First-principles data

When La4AuBr5 (C2/m) is calculated with r²SCAN+rVV10, the reflectivity for light of wavelength 450 nm is 16 %, the reflectivity for light of wavelength 550 nm is 15 %, the reflectivity for light of wavelength 633 nm is 28 % and the reflectivity for light of wavelength 650 nm is 29 %.